Calculated properties

According to rev-vdW-DF2, WHf₂Se₃Te₃ (P3m1, #156) has an energy of formation of -0.75 eV per atom.

At the SevenNet-0 (machine-learned potential) level, CsLaSn₂O₆ (cesium lanthanum tin oxide) (P4/mmm, #123) (remark: without LO-TO splitting) shows a top optical phonon of 607 cm⁻¹.

According to LDA, BaZrAs₂ (barium zirconium arsenide) (P6₃/mmc, #194) has a calculated band gap of 0.00 eV.

According to DSH, SrPdH6 (R-3m) (on the lattice of SrNiH6) has a calculated band gap of 2.79 eV.

According to HSE06, Ti2ZnBr4 (C2/m) (on the lattice of Ti2HgBr4) has a calculated band gap of 0.57 eV.

According to r2SCAN, Ge₅MoRh₄ (P4/mmm, #123) has a density of states within about 0.2 eV of the Fermi level of 0.605 states/eV per atom.

At the PET-OMat-S+D3(BJ) (machine-learned potential) level, Ga₅NPAs₃ (Cm, #8) (2 GPa) shows a volume of 19.1 Å³ per atom.

At the PBEsol level, RuPtP (ruthenium platinum phosphide) (F-43m, #216) shows a bulk modulus of 259 GPa.